Sr4CaSi3 (I4/mcm) by r2SCAN, from the Fermi surface => average Drude plasma frequency 0.48 eV
hexagonal Laves phase HfAl2 by r2SCAN+rVV10, from the Fermi surface => average Drude plasma frequency 2.24 eV
W2Al3Ge (P1) by r2SCAN, from the Fermi surface => average Drude plasma frequency 2.45 eV
Rb2HgAsI6 (Fm-3m) by r2SCAN+rVV10, from the Fermi surface => average Drude plasma frequency 2.79 eV
Nb4AlC2 (P63/mmc) by r2SCAN, from the Fermi surface => average Drude plasma frequency 3.55 eV
Ti4Cd3 (I4/mmm) by r2SCAN, from the Fermi surface => average Drude plasma frequency 3.79 eV
YNb2O6 (C2/m) by r2SCAN+rVV10, from the Fermi surface => average Drude plasma frequency 1.46 eV
CaAu4Al2 (I4/mmm) by r2SCAN, from the Fermi surface => average Drude plasma frequency 5.64 eV